First-principles data

GaSb (F-43m) at a substitutional P doping level of 5.5×10²⁰ cm⁻³ (Sb-site dopant fraction x = 3.12%), periodic dopant array, charge state q = 0, cell fixed to the undoped r2SCAN+rVV10 lattice, no SOC by LAK on r²SCAN geometries (remark: not checked against measurements) -> number of delocalized host-band carriers per dopant atom 0.00
N-site-doped GaN (P63mc, [P]/([P]+[N]) = 2.78%, N_P = 1.2×10²¹ cm⁻³), periodically doped with neutral impurities, r2SCAN cell parameters from before doping, excluding SOC by HSE06 on r²SCAN geometries (remark: not checked against measurements) -> number of delocalized host-band carriers per dopant atom 0.00, calculated undoped band-gap energy Eg0 3.199 eV, calculated occupied–unoccupied gap of the doped cell on the sampled k-grid 2.895 eV
cubic ZnS (F-43m) with In at 6.25% of the Zn positions and a dopant density of 1.6 × 10²¹ /cm³, periodically doped with neutral impurities, r2SCAN cell parameters from before doping, excluding SOC by TASK on r²SCAN geometries (remark: not checked against measurements; one dopant per cell can't show mixed charge states) -> number of delocalized host-band carriers per dopant atom 0.00
GaAs (F-43m) at a substitutional Sb doping level of 6.9×10²⁰ cm⁻³ (As-site dopant fraction x = 3.12%), periodically doped with neutral impurities, r2SCAN cell parameters from before doping, excluding SOC by r2SCAN meta-GGA (remark: not checked against measurements) -> number of delocalized host-band carriers per dopant atom 0.00
AlP (F-43m) at a substitutional O doping level of 7.6×10²⁰ cm⁻³ (P-site dopant fraction x = 3.12%), periodically repeated neutral impurity with 3m point symmetry, at the pure host's r2SCAN lattice constants, SOC not included by HSE06 on r²SCAN geometries (remark: not checked against measurements; one dopant per cell can't show mixed charge states) -> number of delocalized host-band carriers per dopant atom 0.00
SiGe (F-43m) with 6.25% of the Ge atoms replaced by O (1.5×10²¹ cm⁻³), ordered alloy, periodic array of neutral dopants, at the undoped r2SCAN lattice, site symmetry mm2, no spin-orbit coupling by LAK on r²SCAN geometries (remark: not checked against measurements; the host is distorted throughout the cell; one dopant per cell can't show mixed charge states) -> number of delocalized host-band carriers per dopant atom 0.00
crystalline InAlP₂ (P-4m2) with 3.4×10²⁰ cm⁻³ of Ge impurities at 3.12% In-site occupancy, ordered alloy, neutral dopants in a periodic supercell, undoped r2SCAN lattice parameters, without SOC by r2SCAN meta-GGA (remark: not checked against measurements; one dopant per cell can't show mixed charge states) -> number of delocalized host-band carriers per dopant atom 0.00